According to the Bethe-Salpeter equation (on r²SCAN's bands, from HSE06's gap), rhombohedral HfGeBr6 (space group R3) (gap: HSE06) has a photon energy of the first bright exciton (counted from HSE06's gap) of 2.86 eV. According to the Bethe-Salpeter equation (on r²SCAN's bands, from HSE06's gap), orthorhombic CH2B3N3 (space group Pmm2) (gap: HSE06) has a photon energy of the first bright exciton (counted from HSE06's gap) of 4.95 eV.